{"compound": "PtSe2", "system": "2D slab, +2.4% biaxial strain in its plane", "method": "HSE06", "remark": "doubtful: the k-points may have missed a band edge, or a crossing of bands", "ionization potential [eV]": 6.22}
{"compound": "SnO2", "system": "2D slab", "method": "optB88-vdW", "ionization potential [eV]": 8.87}
{"compound": "WTe2", "system": "2D slab, -3% uniaxial strain along a shortest lattice vector", "method": "HSE06@PBE", "remark": "doubtful: the step to a band edge, which was taken from another method's bands, may not hold here", "ionization potential [eV]": 4.79}
{"compound": "PbSnS2", "system": "sheet, -0.75% biaxial strain in its plane", "method": "WC", "remark": "doubtful", "ionization potential [eV]": 4.75}